DFT results

Crystal, Case, Theory, Remark, ¹¹⁵In quadrupole coupling C_Q (eQV_zz/h) [MHz], Electric field gradient asymmetry parameter
amorphous form of InGaZnO4, "In atom (bonded to 4 O; to 5 O without the defect; 2.46 Å from the defect) at an O vacancy (charge +2; the missing O was bonded to 2 In and 1 Ga; nearest metals Ga at 2.1 Å, In at 2.5 Å, In at 2.5 Å, Ga at 2.6 Å and Ga at 3.3 Å)", r²SCAN, "such values missed their lab check, which had only other elements; a learned potential made the glass", -173, 0.27